Relaxed structures from a DFT study of these cases:
- a 2-atom Re cluster on Cu(100)
- a single Re adatom on Cu(100)
- a 3-atom Re cluster on Cu(100)
- a 4-atom Re cluster on Cu(100)
- a 5-atom Re cluster on Cu(100)
- a 6-atom Re cluster on Cu(100)

They can include metastable forms and reference structures, such as a clean host or a free molecule. Learned potentials proposed many of the starting structures, and made any amorphous part.

A slab (Cu80Re, net moment 4.1 μB), relaxed in r2SCAN+rVV10 with the first 32 atoms held:
81
Lattice="10.0709 0 0 0 10.0709 0 0 0 25.6" pbc="T T F"
Cu 0 0 2
Cu 2.518 0 2
Cu 5.035 0 2
Cu 7.553 0 2
Cu 0 2.518 2
Cu 2.518 2.518 2
Cu 5.035 2.518 2
Cu 7.553 2.518 2
Cu 0 5.035 2
Cu 2.518 5.035 2
Cu 5.035 5.035 2
Cu 7.553 5.035 2
Cu 0 7.553 2
Cu 2.518 7.553 2
Cu 5.035 7.553 2
Cu 7.553 7.553 2
Cu 1.259 1.259 3.78
Cu 3.777 1.259 3.78
Cu 6.294 1.259 3.78
Cu 8.812 1.259 3.78
Cu 1.259 3.777 3.78
Cu 3.777 3.777 3.78
Cu 6.294 3.777 3.78
Cu 8.812 3.777 3.78
Cu 1.259 6.294 3.78
Cu 3.777 6.294 3.78
Cu 6.294 6.294 3.78
Cu 8.812 6.294 3.78
Cu 1.259 8.812 3.78
Cu 3.777 8.812 3.78
Cu 6.294 8.812 3.78
Cu 8.812 8.812 3.78
Cu 0 0 5.564
Cu 2.518 0 5.564
Cu 5.034 0.001 5.567
Cu 7.554 0.001 5.566
Cu 0.001 2.518 5.566
Cu 2.517 2.518 5.566
Cu 5.036 2.518 5.565
Cu 7.553 2.518 5.565
Cu 0.001 5.035 5.566
Cu 2.517 5.035 5.566
Cu 5.036 5.036 5.565
Cu 7.553 5.036 5.565
Cu 0 7.553 5.564
Cu 2.518 7.553 5.564
Cu 5.034 7.552 5.566
Cu 7.554 7.552 5.566
Cu 6.294 8.812 7.345
Cu 1.259 1.257 7.354
Cu 3.777 1.258 7.353
Cu 6.294 1.253 7.354
Cu 8.812 1.258 7.353
Cu 1.259 3.777 7.356
Cu 3.779 3.777 7.354
Cu 6.295 3.777 7.354
Cu 8.81 3.777 7.354
Cu 1.259 6.297 7.354
Cu 3.777 6.295 7.353
Cu 6.294 6.3 7.354
Cu 8.812 6.295 7.353
Cu 1.259 8.812 7.354
Cu 3.782 8.812 7.353
Cu 8.806 8.812 7.353
Cu 0.006 0.001 9.085
Cu 2.512 0.001 9.086
Cu 5 0.035 9.13
Cu 7.588 0.035 9.13
Cu 2.52 2.516 9.082
Cu 5.035 2.524 9.086
Cu 7.554 2.524 9.086
Cu 10.069 2.516 9.082
Cu 2.52 5.037 9.082
Cu 5.035 5.029 9.086
Cu 7.554 5.029 9.086
Cu 10.069 5.037 9.082
Cu 5 7.518 9.13
Cu 7.588 7.518 9.13
Cu 0.006 7.553 9.085
Cu 2.511 7.553 9.086
Re 6.293 8.811 10.812

A slab (Cu80Re, net moment 3.9 μB), relaxed in RPBE with the first 32 atoms held:
81
Lattice="10.3891 0 0 0 10.3891 0 0 0 26.409" pbc="T T F"
Cu 0 0 2.063
Cu 2.598 0 2.063
Cu 5.194 0 2.063
Cu 7.792 0 2.063
Cu 0 2.598 2.063
Cu 2.598 2.598 2.063
Cu 5.194 2.598 2.063
Cu 7.792 2.598 2.063
Cu 0 5.194 2.063
Cu 2.598 5.194 2.063
Cu 5.194 5.194 2.063
Cu 7.792 5.194 2.063
Cu 0 7.792 2.063
Cu 2.598 7.792 2.063
Cu 5.194 7.792 2.063
Cu 7.792 7.792 2.063
Cu 1.299 1.299 3.9
Cu 3.896 1.299 3.9
Cu 6.493 1.299 3.9
Cu 9.091 1.299 3.9
Cu 1.299 3.896 3.9
Cu 3.896 3.896 3.9
Cu 6.493 3.896 3.9
Cu 9.091 3.896 3.9
Cu 1.299 6.493 3.9
Cu 3.896 6.493 3.9
Cu 6.493 6.493 3.9
Cu 9.091 6.493 3.9
Cu 1.299 9.091 3.9
Cu 3.896 9.091 3.9
Cu 6.493 9.091 3.9
Cu 9.091 9.091 3.9
Cu 0 0 5.737
Cu 2.598 0 5.737
Cu 5.193 0.002 5.739
Cu 7.793 0.002 5.739
Cu 0 2.597 5.737
Cu 2.598 2.597 5.737
Cu 5.195 2.597 5.737
Cu 7.791 2.597 5.737
Cu 0 5.195 5.737
Cu 2.598 5.195 5.738
Cu 5.195 5.195 5.737
Cu 7.791 5.195 5.737
Cu 0 7.792 5.737
Cu 2.598 7.792 5.737
Cu 5.193 7.79 5.739
Cu 7.793 7.79 5.739
Cu 1.299 1.297 7.577
Cu 3.9 1.295 7.582
Cu 6.493 1.29 7.581
Cu 9.087 1.295 7.581
Cu 1.299 3.896 7.581
Cu 3.898 3.896 7.578
Cu 6.493 3.896 7.578
Cu 9.089 3.896 7.578
Cu 1.299 6.495 7.578
Cu 3.9 6.497 7.582
Cu 6.493 6.502 7.581
Cu 9.087 6.497 7.581
Cu 1.299 9.091 7.578
Cu 3.905 9.091 7.581
Cu 6.493 9.091 7.571
Cu 9.082 9.091 7.58
Cu 0.007 0.002 9.355
Cu 2.59 0.002 9.355
Cu 5.159 0.035 9.42
Cu 7.828 0.036 9.42
Cu 2.599 2.596 9.353
Cu 5.193 2.604 9.355
Cu 7.794 2.605 9.355
Cu 10.388 2.596 9.353
Cu 2.599 5.196 9.353
Cu 5.193 5.188 9.355
Cu 7.794 5.188 9.355
Cu 10.388 5.196 9.353
Cu 0.007 7.79 9.355
Cu 2.59 7.79 9.355
Cu 5.159 7.756 9.419
Cu 7.828 7.756 9.419
Re 6.494 9.09 11.076

A slab (Cu80Re, net moment 3.1 μB), relaxed in PBEsol with the first 32 atoms held:
81
Lattice="10.08 0 0 0 10.08 0 0 0 25.623" pbc="T T F"
Cu 0 0 2.002
Cu 2.52 0 2.002
Cu 5.04 0 2.002
Cu 7.56 0 2.002
Cu 0 2.52 2.002
Cu 2.52 2.52 2.002
Cu 5.04 2.52 2.002
Cu 7.56 2.52 2.002
Cu 0 5.04 2.002
Cu 2.52 5.04 2.002
Cu 5.04 5.04 2.002
Cu 7.56 5.04 2.002
Cu 0 7.56 2.002
Cu 2.52 7.56 2.002
Cu 5.04 7.56 2.002
Cu 7.56 7.56 2.002
Cu 1.26 1.26 3.783
Cu 3.78 1.26 3.783
Cu 6.3 1.26 3.783
Cu 8.82 1.26 3.783
Cu 1.26 3.78 3.783
Cu 3.78 3.78 3.783
Cu 6.3 3.78 3.783
Cu 8.82 3.78 3.783
Cu 1.26 6.3 3.783
Cu 3.78 6.3 3.783
Cu 6.3 6.3 3.783
Cu 8.82 6.3 3.783
Cu 1.26 8.82 3.783
Cu 3.78 8.82 3.783
Cu 6.3 8.82 3.783
Cu 8.82 8.82 3.783
Cu 2.521 -0.001 5.566
Cu 0.001 2.521 5.565
Cu 2.519 2.521 5.565
Cu 5.041 2.519 5.566
Cu 7.559 2.519 5.566
Cu 0.001 5.039 5.565
Cu 2.519 5.039 5.565
Cu 5.041 5.041 5.566
Cu 7.559 5.041 5.566
Cu 2.521 7.561 5.566
Cu 5.042 7.562 5.575
Cu 7.558 7.562 5.575
Cu 10.079 7.561 5.566
Cu 5.042 10.078 5.575
Cu 7.558 10.078 5.575
Cu 10.079 10.079 5.566
Cu 3.778 1.262 7.348
Cu 8.822 1.262 7.348
Cu 3.778 6.298 7.348
Cu 8.822 6.298 7.349
Cu 1.26 1.259 7.351
Cu 6.3 1.253 7.358
Cu 1.26 3.78 7.357
Cu 3.781 3.78 7.352
Cu 6.3 3.78 7.353
Cu 8.819 3.78 7.351
Cu 1.26 6.301 7.352
Cu 6.3 6.307 7.358
Cu 1.26 8.82 7.353
Cu 3.787 8.82 7.358
Cu 6.3 8.82 7.388
Cu 8.813 8.82 7.358
Cu 0.012 0.003 9.083
Cu 2.509 0.002 9.083
Cu 4.979 0.061 9.144
Cu 7.62 0.06 9.145
Cu 2.523 2.517 9.08
Cu 5.038 2.531 9.083
Cu 7.563 2.531 9.083
Cu 10.078 2.518 9.08
Cu 2.523 5.043 9.08
Cu 5.038 5.028 9.083
Cu 7.563 5.028 9.083
Cu 10.078 5.042 9.08
Cu 4.979 7.499 9.144
Cu 7.62 7.5 9.145
Cu 0.011 7.557 9.083
Cu 2.509 7.558 9.084
Re 6.298 8.82 10.671

A slab (Cu80Re2), relaxed in r2SCAN+rVV10 with the first 32 atoms held:
82
Lattice="10.0709 0 0 0 10.0709 0 0 0 25.6" pbc="T T F"
Cu 0 0 2
Cu 2.518 0 2
Cu 5.035 0 2
Cu 7.553 0 2
Cu 0 2.518 2
Cu 2.518 2.518 2
Cu 5.035 2.518 2
Cu 7.553 2.518 2
Cu 0 5.035 2
Cu 2.518 5.035 2
Cu 5.035 5.035 2
Cu 7.553 5.035 2
Cu 0 7.553 2
Cu 2.518 7.553 2
Cu 5.035 7.553 2
Cu 7.553 7.553 2
Cu 1.259 1.259 3.78
Cu 3.777 1.259 3.78
Cu 6.294 1.259 3.78
Cu 8.812 1.259 3.78
Cu 1.259 3.777 3.78
Cu 3.777 3.777 3.78
Cu 6.294 3.777 3.78
Cu 8.812 3.777 3.78
Cu 1.259 6.294 3.78
Cu 3.777 6.294 3.78
Cu 6.294 6.294 3.78
Cu 8.812 6.294 3.78
Cu 1.259 8.812 3.78
Cu 3.777 8.812 3.78
Cu 6.294 8.812 3.78
Cu 8.812 8.812 3.78
Cu -0.001 2.518 5.552
Cu 2.519 2.518 5.552
Cu 5.039 2.518 5.566
Cu 7.55 2.518 5.566
Cu 2.521 5.043 5.561
Cu 5.04 5.038 5.572
Cu 7.548 5.038 5.571
Cu 10.068 5.043 5.561
Cu 0.003 7.553 5.569
Cu 2.515 7.553 5.569
Cu 5.039 7.553 5.572
Cu 7.55 7.553 5.571
Cu 2.521 10.063 5.56
Cu 5.04 10.069 5.571
Cu 7.548 10.069 5.571
Cu 10.068 10.063 5.56
Cu 1.259 1.249 7.327
Cu 3.772 1.252 7.333
Cu 8.817 1.252 7.333
Cu 1.259 3.787 7.327
Cu 3.772 3.784 7.333
Cu 8.817 3.784 7.333
Cu 6.294 1.276 7.37
Cu 6.294 3.76 7.371
Cu 1.259 6.296 7.361
Cu 3.782 6.295 7.36
Cu 6.294 6.282 7.372
Cu 8.807 6.295 7.36
Cu 1.259 8.811 7.361
Cu 3.782 8.811 7.36
Cu 6.294 8.825 7.372
Cu 8.807 8.811 7.36
Cu 0.001 0.006 9.082
Cu 2.516 0.006 9.082
Cu 0.059 2.518 9.062
Cu 2.459 2.518 9.062
Cu 4.846 2.518 9.114
Cu 7.742 2.518 9.114
Cu 0.001 5.029 9.082
Cu 2.516 5.029 9.083
Cu 5.011 5.05 9.142
Cu 7.577 5.051 9.142
Cu 2.523 7.553 9.086
Cu 5.038 7.553 9.1
Cu 7.551 7.553 9.1
Cu 10.065 7.553 9.086
Cu 5.011 10.056 9.142
Cu 7.577 10.056 9.142
Re 6.294 1.415 10.828
Re 6.294 3.621 10.828

A slab (Cu80Re2), relaxed in RPBE with the first 32 atoms held:
82
Lattice="10.3891 0 0 0 10.3891 0 0 0 26.409" pbc="T T F"
Cu 0 0 2.063
Cu 2.598 0 2.063
Cu 5.194 0 2.063
Cu 7.792 0 2.063
Cu 0 2.598 2.063
Cu 2.598 2.598 2.063
Cu 5.194 2.598 2.063
Cu 7.792 2.598 2.063
Cu 0 5.194 2.063
Cu 2.598 5.194 2.063
Cu 5.194 5.194 2.063
Cu 7.792 5.194 2.063
Cu 0 7.792 2.063
Cu 2.598 7.792 2.063
Cu 5.194 7.792 2.063
Cu 7.792 7.792 2.063
Cu 1.299 1.299 3.9
Cu 3.896 1.299 3.9
Cu 6.493 1.299 3.9
Cu 9.091 1.299 3.9
Cu 1.299 3.896 3.9
Cu 3.896 3.896 3.9
Cu 6.493 3.896 3.9
Cu 9.091 3.896 3.9
Cu 1.299 6.493 3.9
Cu 3.896 6.493 3.9
Cu 6.493 6.493 3.9
Cu 9.091 6.493 3.9
Cu 1.299 9.091 3.9
Cu 3.896 9.091 3.9
Cu 6.493 9.091 3.9
Cu 9.091 9.091 3.9
Cu -0.001 2.598 5.723
Cu 2.598 2.597 5.723
Cu 5.198 2.597 5.738
Cu 7.788 2.597 5.738
Cu 2.602 5.203 5.733
Cu 5.2 5.198 5.745
Cu 7.787 5.198 5.744
Cu 10.385 5.203 5.733
Cu 0.001 7.792 5.742
Cu 2.597 7.792 5.742
Cu 5.199 7.792 5.746
Cu 7.788 7.792 5.745
Cu 2.602 10.381 5.732
Cu 5.2 10.386 5.744
Cu 7.787 10.386 5.744
Cu 10.385 10.381 5.732
Cu 1.299 1.286 7.547
Cu 1.299 3.908 7.547
Cu 3.893 1.292 7.558
Cu 6.493 1.316 7.595
Cu 9.093 1.292 7.558
Cu 3.894 3.903 7.558
Cu 6.493 3.878 7.595
Cu 9.093 3.903 7.558
Cu 1.299 6.495 7.586
Cu 3.905 6.492 7.589
Cu 6.493 6.477 7.603
Cu 9.082 6.492 7.589
Cu 1.299 9.088 7.586
Cu 3.905 9.092 7.589
Cu 6.493 9.107 7.603
Cu 9.082 9.092 7.589
Cu 0.063 2.597 9.324
Cu 2.535 2.597 9.325
Cu 0.002 0.007 9.351
Cu 2.595 0.007 9.352
Cu 4.994 2.597 9.394
Cu 7.993 2.597 9.394
Cu 0.002 5.188 9.352
Cu 2.595 5.188 9.352
Cu 5.173 5.202 9.431
Cu 7.814 5.202 9.431
Cu 2.603 7.792 9.358
Cu 5.197 7.792 9.373
Cu 7.79 7.792 9.373
Cu 10.384 7.792 9.358
Cu 5.173 10.382 9.431
Cu 7.814 10.382 9.431
Re 6.493 1.492 11.121
Re 6.493 3.703 11.122

A slab (Cu80Re2), relaxed in PBEsol with the first 32 atoms held:
82
Lattice="10.08 0 0 0 10.08 0 0 0 25.623" pbc="T T F"
Cu 0 0 2.002
Cu 2.52 0 2.002
Cu 5.04 0 2.002
Cu 7.56 0 2.002
Cu 0 2.52 2.002
Cu 2.52 2.52 2.002
Cu 5.04 2.52 2.002
Cu 7.56 2.52 2.002
Cu 0 5.04 2.002
Cu 2.52 5.04 2.002
Cu 5.04 5.04 2.002
Cu 7.56 5.04 2.002
Cu 0 7.56 2.002
Cu 2.52 7.56 2.002
Cu 5.04 7.56 2.002
Cu 7.56 7.56 2.002
Cu 1.26 1.26 3.783
Cu 3.78 1.26 3.783
Cu 6.3 1.26 3.783
Cu 8.82 1.26 3.783
Cu 1.26 3.78 3.783
Cu 3.78 3.78 3.783
Cu 6.3 3.78 3.783
Cu 8.82 3.78 3.783
Cu 1.26 6.3 3.783
Cu 3.78 6.3 3.783
Cu 6.3 6.3 3.783
Cu 8.82 6.3 3.783
Cu 1.26 8.82 3.783
Cu 3.78 8.82 3.783
Cu 6.3 8.82 3.783
Cu 8.82 8.82 3.783
Cu -0.001 2.52 5.554
Cu 2.521 2.52 5.554
Cu 5.045 2.52 5.57
Cu 7.555 2.52 5.57
Cu 2.524 5.048 5.563
Cu 5.045 5.043 5.574
Cu 7.555 5.043 5.574
Cu 10.076 5.048 5.563
Cu 0.001 7.56 5.571
Cu 2.519 7.56 5.571
Cu 5.044 7.56 5.574
Cu 7.556 7.56 5.574
Cu 2.524 10.072 5.563
Cu 5.045 10.077 5.574
Cu 7.555 10.077 5.574
Cu 10.076 10.072 5.563
Cu 1.26 1.249 7.326
Cu 3.776 1.252 7.334
Cu 8.824 1.252 7.334
Cu 1.26 3.791 7.326
Cu 3.776 3.788 7.335
Cu 8.824 3.788 7.334
Cu 6.3 1.275 7.376
Cu 6.3 3.765 7.376
Cu 1.26 6.302 7.362
Cu 3.786 6.301 7.362
Cu 6.3 6.287 7.376
Cu 8.814 6.301 7.362
Cu 1.26 8.818 7.362
Cu 3.786 8.819 7.362
Cu 6.3 8.833 7.376
Cu 8.814 8.819 7.362
Cu 0.002 0.006 9.08
Cu 2.518 0.006 9.08
Cu 0.06 2.52 9.057
Cu 2.46 2.52 9.057
Cu 4.846 2.52 9.117
Cu 7.754 2.52 9.117
Cu 0.002 5.034 9.08
Cu 2.518 5.034 9.08
Cu 5.014 5.056 9.149
Cu 7.586 5.056 9.149
Cu 2.525 7.56 9.085
Cu 5.042 7.56 9.1
Cu 7.558 7.56 9.1
Cu 10.075 7.56 9.085
Cu 5.014 10.064 9.149
Cu 7.586 10.064 9.149
Re 6.3 1.429 10.798
Re 6.3 3.611 10.798

A slab (Cu80Re3, net moment 2.9 μB), relaxed in r2SCAN+rVV10 with the first 32 atoms held:
83
Lattice="10.0709 0 0 0 10.0709 0 0 0 25.6" pbc="T T F"
Cu 0 0 2
Cu 2.518 0 2
Cu 5.035 0 2
Cu 7.553 0 2
Cu 0 2.518 2
Cu 2.518 2.518 2
Cu 5.035 2.518 2
Cu 7.553 2.518 2
Cu 0 5.035 2
Cu 2.518 5.035 2
Cu 5.035 5.035 2
Cu 7.553 5.035 2
Cu 0 7.553 2
Cu 2.518 7.553 2
Cu 5.035 7.553 2
Cu 7.553 7.553 2
Cu 1.259 1.259 3.78
Cu 3.777 1.259 3.78
Cu 6.294 1.259 3.78
Cu 8.812 1.259 3.78
Cu 1.259 3.777 3.78
Cu 3.777 3.777 3.78
Cu 6.294 3.777 3.78
Cu 8.812 3.777 3.78
Cu 1.259 6.294 3.78
Cu 3.777 6.294 3.78
Cu 6.294 6.294 3.78
Cu 8.812 6.294 3.78
Cu 1.259 8.812 3.78
Cu 3.777 8.812 3.78
Cu 6.294 8.812 3.78
Cu 8.812 8.812 3.78
Cu 0.01 2.522 5.558
Cu 2.515 2.517 5.565
Cu 5.024 2.524 5.562
Cu 7.548 2.523 5.566
Cu 0.008 5.045 5.561
Cu 2.517 5.036 5.574
Cu 5.029 5.042 5.572
Cu 7.547 5.047 5.562
Cu 0.011 7.55 5.567
Cu 2.519 7.551 5.573
Cu 5.035 7.554 5.574
Cu 7.554 7.555 5.565
Cu 0.012 10.059 5.555
Cu 2.521 10.061 5.566
Cu 5.026 10.063 5.56
Cu 7.549 10.061 5.558
Cu 1.264 1.248 7.346
Cu 6.257 1.249 7.31
Cu 8.836 1.234 7.286
Cu 6.279 3.792 7.344
Cu 8.822 3.813 7.31
Cu 8.823 8.807 7.346
Cu 3.77 1.251 7.355
Cu 1.247 3.783 7.364
Cu 3.769 3.766 7.362
Cu 1.253 6.281 7.378
Cu 3.779 6.292 7.366
Cu 6.305 6.302 7.362
Cu 8.821 6.3 7.355
Cu 1.268 8.803 7.371
Cu 3.789 8.819 7.377
Cu 6.288 8.825 7.363
Cu 7.597 2.473 8.904
Cu 2.532 0.003 9.099
Cu 0.008 2.488 9.097
Cu 2.46 2.514 9.098
Cu 2.522 5.027 9.106
Cu 5.031 5.042 9.114
Cu 2.523 7.547 9.093
Cu 10.068 7.539 9.099
Cu 5.043 7.553 9.104
Cu 7.557 7.611 9.098
Cu 0.011 10.06 9.09
Cu 7.582 10.062 9.097
Cu 4.9 2.486 9.163
Cu 0.009 5.017 9.199
Cu 7.585 5.17 9.163
Cu 5.053 10.063 9.197
Re 6.474 1.427 10.869
Re 8.642 3.596 10.869
Re 6.362 3.707 10.899

A slab (Cu80Re3, net moment 3.3 μB), relaxed in r2SCAN+rVV10 with the first 32 atoms held:
83
Lattice="10.0709 0 0 0 10.0709 0 0 0 25.6" pbc="T T F"
Cu 0 0 2
Cu 2.518 0 2
Cu 5.035 0 2
Cu 7.553 0 2
Cu 0 2.518 2
Cu 2.518 2.518 2
Cu 5.035 2.518 2
Cu 7.553 2.518 2
Cu 0 5.035 2
Cu 2.518 5.035 2
Cu 5.035 5.035 2
Cu 7.553 5.035 2
Cu 0 7.553 2
Cu 2.518 7.553 2
Cu 5.035 7.553 2
Cu 7.553 7.553 2
Cu 1.259 1.259 3.78
Cu 3.777 1.259 3.78
Cu 6.294 1.259 3.78
Cu 8.812 1.259 3.78
Cu 1.259 3.777 3.78
Cu 3.777 3.777 3.78
Cu 6.294 3.777 3.78
Cu 8.812 3.777 3.78
Cu 1.259 6.294 3.78
Cu 3.777 6.294 3.78
Cu 6.294 6.294 3.78
Cu 8.812 6.294 3.78
Cu 1.259 8.812 3.78
Cu 3.777 8.812 3.78
Cu 6.294 8.812 3.78
Cu 8.812 8.812 3.78
Cu 0 0 5.58
Cu 7.563 0.005 5.573
Cu 2.5 2.499 5.561
Cu 5.029 2.497 5.555
Cu 7.564 2.505 5.557
Cu 10.068 2.517 5.576
Cu 2.497 5.029 5.555
Cu 5.032 5.032 5.569
Cu 7.571 5.036 5.557
Cu 10.069 5.04 5.57
Cu 0.005 7.563 5.573
Cu 2.505 7.564 5.557
Cu 5.036 7.571 5.556
Cu 7.574 7.574 5.556
Cu 2.517 10.068 5.576
Cu 5.04 10.069 5.57
Cu 3.734 3.734 7.293
Cu 6.315 3.73 7.281
Cu 3.73 6.315 7.281
Cu 6.332 6.333 7.275
Cu 3.791 1.249 7.368
Cu 1.254 1.254 7.364
Cu 6.295 1.261 7.375
Cu 8.794 1.282 7.388
Cu 1.249 3.791 7.368
Cu 8.806 3.78 7.364
Cu 1.261 6.295 7.375
Cu 8.821 6.307 7.36
Cu 1.282 8.794 7.388
Cu 3.78 8.806 7.364
Cu 6.307 8.821 7.36
Cu 8.824 8.824 7.383
Cu 5.04 5.04 8.78
Cu 0.01 0.01 9.095
Cu 7.554 0.036 9.107
Cu 2.494 2.494 9.09
Cu 10.06 2.529 9.11
Cu 10.027 5.043 9.108
Cu 7.547 5.059 9.101
Cu 5.059 7.548 9.101
Cu 0.036 7.554 9.107
Cu 7.565 7.565 9.106
Cu 5.043 10.028 9.108
Cu 2.529 10.06 9.11
Cu 5.061 2.429 9.193
Cu 7.526 2.593 9.195
Cu 2.429 5.06 9.193
Cu 2.593 7.526 9.195
Re 3.716 3.716 10.941
Re 5.969 4.201 10.915
Re 4.2 5.971 10.915

A slab (Cu80Re3, net moment 1 μB), relaxed in r2SCAN+rVV10 with the first 32 atoms held:
83
Lattice="10.0709 0 0 0 10.0709 0 0 0 25.6" pbc="T T F"
Cu 0 0 2
Cu 2.518 0 2
Cu 5.035 0 2
Cu 7.553 0 2
Cu 0 2.518 2
Cu 2.518 2.518 2
Cu 5.035 2.518 2
Cu 7.553 2.518 2
Cu 0 5.035 2
Cu 2.518 5.035 2
Cu 5.035 5.035 2
Cu 7.553 5.035 2
Cu 0 7.553 2
Cu 2.518 7.553 2
Cu 5.035 7.553 2
Cu 7.553 7.553 2
Cu 1.259 1.259 3.78
Cu 3.777 1.259 3.78
Cu 6.294 1.259 3.78
Cu 8.812 1.259 3.78
Cu 1.259 3.777 3.78
Cu 3.777 3.777 3.78
Cu 6.294 3.777 3.78
Cu 8.812 3.777 3.78
Cu 1.259 6.294 3.78
Cu 3.777 6.294 3.78
Cu 6.294 6.294 3.78
Cu 8.812 6.294 3.78
Cu 1.259 8.812 3.78
Cu 3.777 8.812 3.78
Cu 6.294 8.812 3.78
Cu 8.812 8.812 3.78
Cu 5.045 0.007 5.581
Cu 7.543 0.007 5.58
Cu 2.523 2.518 5.552
Cu 5.048 2.518 5.583
Cu 7.54 2.518 5.583
Cu 10.066 2.518 5.552
Cu 2.52 5.043 5.553
Cu 5.045 5.028 5.581
Cu 7.543 5.028 5.581
Cu 10.069 5.043 5.553
Cu 0.009 7.553 5.554
Cu 2.509 7.553 5.554
Cu 5.042 7.553 5.568
Cu 7.547 7.553 5.568
Cu 2.52 10.063 5.553
Cu 10.069 10.063 5.553
Cu 1.259 1.25 7.321
Cu 3.766 1.247 7.331
Cu 8.823 1.247 7.331
Cu 1.259 3.786 7.321
Cu 3.766 3.789 7.331
Cu 8.823 3.789 7.331
Cu 3.772 6.308 7.338
Cu 8.817 6.308 7.338
Cu 3.772 8.799 7.338
Cu 8.817 8.799 7.338
Cu 6.294 1.275 7.438
Cu 6.294 3.761 7.438
Cu 1.259 6.294 7.354
Cu 6.294 6.285 7.37
Cu 1.259 8.813 7.354
Cu 6.294 8.822 7.37
Cu 0.014 0.006 9.081
Cu 2.504 0.006 9.081
Cu 0.07 2.518 9.062
Cu 2.448 2.518 9.062
Cu 4.81 2.518 9.142
Cu 7.779 2.518 9.142
Cu 0.014 5.03 9.081
Cu 2.504 5.03 9.081
Cu 4.956 5.108 9.138
Cu 7.633 5.108 9.138
Cu 2.523 7.553 9.081
Cu 5.04 7.553 9.113
Cu 7.549 7.553 9.113
Cu 10.066 7.553 9.081
Cu 4.956 9.998 9.138
Cu 7.633 9.998 9.138
Re 6.295 1.277 10.726
Re 6.295 3.758 10.726
Re 6.304 2.518 12.641

A slab (Cu80Re3, net moment 2.5 μB), relaxed in RPBE with the first 32 atoms held:
83
Lattice="10.3891 0 0 0 10.3891 0 0 0 26.409" pbc="T T F"
Cu 0 0 2.063
Cu 2.598 0 2.063
Cu 5.194 0 2.063
Cu 7.792 0 2.063
Cu 0 2.598 2.063
Cu 2.598 2.598 2.063
Cu 5.194 2.598 2.063
Cu 7.792 2.598 2.063
Cu 0 5.194 2.063
Cu 2.598 5.194 2.063
Cu 5.194 5.194 2.063
Cu 7.792 5.194 2.063
Cu 0 7.792 2.063
Cu 2.598 7.792 2.063
Cu 5.194 7.792 2.063
Cu 7.792 7.792 2.063
Cu 1.299 1.299 3.9
Cu 3.896 1.299 3.9
Cu 6.493 1.299 3.9
Cu 9.091 1.299 3.9
Cu 1.299 3.896 3.9
Cu 3.896 3.896 3.9
Cu 6.493 3.896 3.9
Cu 9.091 3.896 3.9
Cu 1.299 6.493 3.9
Cu 3.896 6.493 3.9
Cu 6.493 6.493 3.9
Cu 9.091 6.493 3.9
Cu 1.299 9.091 3.9
Cu 3.896 9.091 3.9
Cu 6.493 9.091 3.9
Cu 9.091 9.091 3.9
Cu 0.011 2.602 5.728
Cu 2.595 2.597 5.738
Cu 5.181 2.605 5.733
Cu 7.787 2.603 5.735
Cu 0.008 5.204 5.734
Cu 2.597 5.194 5.749
Cu 5.187 5.202 5.744
Cu 7.785 5.209 5.733
Cu 0.01 7.787 5.741
Cu 2.601 7.788 5.746
Cu 5.195 7.793 5.749
Cu 7.792 7.795 5.738
Cu 0.013 10.376 5.726
Cu 2.602 10.379 5.741
Cu 5.185 10.381 5.734
Cu 7.788 10.378 5.728
Cu 6.457 1.294 7.53
Cu 9.114 1.276 7.505
Cu 9.096 3.932 7.53
Cu 1.3 1.288 7.57
Cu 3.893 1.293 7.585
Cu 1.28 3.902 7.59
Cu 3.892 3.883 7.593
Cu 6.476 3.914 7.561
Cu 1.289 6.474 7.607
Cu 3.903 6.487 7.596
Cu 6.507 6.498 7.593
Cu 9.096 6.497 7.586
Cu 1.311 9.078 7.594
Cu 3.915 9.1 7.607
Cu 6.487 9.11 7.59
Cu 9.102 9.089 7.57
Cu 7.837 2.553 9.175
Cu 2.615 0.002 9.368
Cu 7.825 0.004 9.376
Cu 2.53 2.591 9.362
Cu 10.386 2.565 9.377
Cu 2.598 5.183 9.376
Cu 5.196 5.193 9.401
Cu 2.604 7.784 9.362
Cu 5.205 7.791 9.376
Cu 10.387 7.775 9.368
Cu 7.797 7.862 9.364
Cu 0.016 10.373 9.355
Cu 5.227 0.005 9.494
Cu 5.054 2.564 9.456
Cu 10.384 5.162 9.494
Cu 7.825 5.336 9.457
Re 6.681 1.505 11.167
Re 8.883 3.71 11.167
Re 6.594 3.794 11.209
